At the optB88-vdW//r2SCAN+rVV10 level, the reaction O-H* + MoOF4 → O-MoOF3* + HF at a full inhibitor layer of acetic acid (bound by AcOH + OH* → C2H3O2* + H2O; 3.4 per nm²) on amorphous SiO2 with 4.1 OH/nm² (A = 1.45 nm² per cell) (remark: not checked against measurements; one patch of a glass that a learned potential made; the slab has a lower form) shows an apparent activation energy relative to the separated reactants of 0.77 eV, an activation barrier from the adsorbed state of 1.86 eV, an ETS(inhibited) − ETS(uninhibited), each at its best site of 1.31 eV, an energy of the adsorbed products relative to the separated reactants of -0.21 eV and a reaction energy including product desorption, relative to the separated reactants of 0.10 eV.
According to LAK on r2SCAN geometries, an O atom (neighbours Ga at 1.94 Å (which has 5 O), In at 2.16 Å (6 O), In at 2.20 Å (4 O), In at 2.21 Å (5 O); 3.19 Å from the defect) at an O vacancy holding one H (charge 0; as H on metal; the missing O was bonded to 1 In, 1 Ga and 1 Zn; nearest metals Ga at 1.9 Å, Zn at 2.3 Å, In at 2.3 Å, Zn at 2.7 Å and In at 3.2 Å) in a-InGaZnO4 (low density, 5.24 g/cc) (remark: a learned potential made the glass; it may ionize in a larger cell; this form is never the stable one in HSE06) has a s-channel spin population in the atom's projector augmented-wave sphere of 0.009 electrons and a spin-up minus spin-down p occupancy of the atom's PAW sphere of 0.050 electrons.